{"formula": "gas-phase reaction ZnH(hmds) → Zn + SiMe3(NHSiMe3)", "case": "hmds: bis(trimethylsilyl)amido", "xc": "PBE0-D3(BJ)", "remark": "not checked against measurements", "enthalpy of activation at 298 K (one step) [kJ/mol]": 276.0, "entropy of activation at 298 K and 1 bar (one step) [J/(mol K)]": 6}
{"formula": "HfSiO4", "sg": "I41/amd", "case": "interstitial H next to interstitial H, charge -2, C2 symmetry, local vibrational mode: the 2nd highest of 4, shared by the defect's H and H", "xc": "r2SCAN", "mode kinetic energy fraction on the second of the defect's two H atoms": 0.49, "kinetic energy distribution (KED) fraction for one of the two H atoms in the defect": 0.48, "tilt of the oscillation direction away from the c-axis for the other H atom of the defect complex [degrees]": 66}
{"formula": "non-crystalline In–Ga–Zn oxide with [In]:[Ga]:[Zn] = 2:1:2", "case": "O atom (bonded to 2 In and 1 Zn; 3.11 Å from the defect) at an O vacancy (charge 0; the missing O was bonded to 1 In, 1 Ga and 1 Zn; nearest metals Zn at 1.7 Å, In at 1.8 Å, Ga at 2.4 Å, Zn at 2.9 Å and In at 3.2 Å)", "xc": "LAK on r2SCAN geometries", "remark": "such values missed their lab check; a learned potential made the glass", "¹⁷O C_Q [MHz]": 3.46}
{"formula": "antipolar Pbca phase of Hf₀.₅Zr₀.₅O₂ with Ca substituted on 3.12% of the cation sites and 1.56% of the O sites vacant for charge compensation", "case": "epitaxially strained to the (001) plane of the polar phase at +1% biaxial strain, in its own lowest-energy orientation, single Zr₁₆Hf₁₅CaO₆₃ SQS", "xc": "r2SCAN+rVV10", "mean net Bader charge of Ca [e]": 1.58, "mean net Bader charge of Hf [e]": 2.73, "mean net Bader charge of Zr [e]": 2.69, "mean net Bader charge of O [e]": -1.36}
{"formula": "a single Sb adatom on Co(0001)", "xc": "RPBE", "shortest distance to an Co atom at the transition state of the lowest-barrier hop [angstrom]": 2.49, "Δz from the clean surface's topmost atom, at the saddle point of the hop with the lowest activation energy [angstrom]": 2.07, "q_Bader(TS), lowest-barrier hop [e]": 0.06, "absolute Hirshfeld spin moment of the adatom at the saddle point of the easiest hop [μB]": 0.12}
{"formula": "amorphous Al2O3 with 7.2 OH per nm², carrying the product of O-H* + Ru(tmm)(CO)3 → O-Ru(CO)3(tmm·H)*", "case": "reaction Ru(CO)3(tmm·H)* + H2 → Ru(CO)2(tmm·H)(H2)* + CO, 1.11 nm² cell, gas at 10 Pa", "xc": "transition-state theory on HSE06-D3(BJ)//r2SCAN+rVV10", "remark": "not checked against measurements; a higher saddle may lie on the way; a lower path may exist; one patch of a glass that a learned potential made; the ligand could probably leave far faster unaided; the precursor's own reaction is doubtful; the saddle covers only part of the step; the saddle may be that of another motion; the slab has a lower form; with estimated vibrations", "log10(net TOF / s⁻¹) at 150 °C, without competing reactions": -9.3, "log10(net TOF / s⁻¹) at 250 °C, without competing reactions": -6.3, "log10(net TOF / s⁻¹) at 350 °C, without competing reactions": -4.3, "log10(net TOF / s⁻¹) at 450 °C, without competing reactions": -2.8}
{"formula": "Fe in place of Ti paired with a vacancy of O at the head-to-tail 90° domain wall on (101) in tetragonal PbTiO3", "case": "charge +1, defect at (0.5, 0.5, 0.5) and (0.5, 0.5, 0) of the non-polar parent's cell, one defect per 89 Å² of wall", "xc": "r2SCAN+rVV10", "remark": "not checked against measurements; the periodic cell distorts the wall's potential step; uncorrected for its images' field, which can attract the wall", "binding energy of the defect to the domain wall, positive for attraction [eV]": 0.264, "magnitude of the energy change of the defect from one domain to the other [eV]": 0.138}
{"formula": "gas-phase reaction Ba(dmap)2 + H2O → Ba(OH)(dmap) + Hdmap", "case": "dmap: 1-dimethylamino-2-propoxo", "xc": "transition-state theory on CCSD(T)//PBE0-D3(BJ)", "remark": "not checked against measurements; the saddle lies below the separated products; the reactants first form a complex; the barrier from the reactants' complex may be much higher", "decadic logarithm of the rate per molecule (s⁻¹) at T = 200 °C with 100 Pa of the co-reactant": 5.2, "decadic logarithm of the rate per molecule (s⁻¹) at T = 300 °C with 100 Pa of the co-reactant": 6.0, "decadic logarithm of the rate per molecule (s⁻¹) at T = 400 °C with 100 Pa of the co-reactant": 6.7}
{"formula": "gas-phase ion-pair formation e⁻ + Zr(OMe)4(NH3) → Zr(OMe)3(NH3)⁺ + OCH3⁻ + e⁻", "xc": "PBE0-D3(BJ)//ωB97X-D3(BJ)", "remark": "not checked against measurements", "thermodynamic threshold (T = 0 K) [eV]": 7.53}
{"formula": "F-43m SiGe host with antimony incorporated at 3.7% of the germanium lattice positions (8.7×10²⁰ cm⁻³)", "case": "periodically doped ordered alloy, neutral impurities, r2SCAN cell parameters from before doping, excluding SOC", "xc": "HSE06 on r2SCAN geometries", "remark": "this method missed its lab check", "calculated band-gap change ΔEg for jellium electron doping of the pure host to the same carrier concentration [eV]": -0.036, "optical effective mass for the same electron doping modelled by a uniform neutralising background instead of dopants [m₀]": 0.361, "unscreened plasma frequency of the undoped host with the same number of electrons in a jellium background [eV]": 1.82}
{"formula": "single H2O inserted as an intact molecule or an OH pair into an a-InGaZnO₄ model cooled at 270 K/ps", "xc": "HSE06", "remark": "a learned potential made the glass; not checked against measurements, and a related check on crystals missed", "standard deviation over sites beside voids of the energy as two hydroxyls less that as the whole molecule [eV]": 0.41}
{"formula": "6.25 cat.% La-doped tetragonal ZrO₂ (P42/nmc) with 1.56% compensating plus 1.56% uncompensated vacancies on the O sites", "case": "stress-free, Zr₃₀La₂O₆₂ SQS supercell, one configuration", "xc": "HSE06 on r2SCAN+rVV10 geometries", "remark": "the same calculation in r2SCAN+rVV10 missed its lab check", "ΔE relative to the polar Pca2_1 phase [meV per formula unit]": -6.0}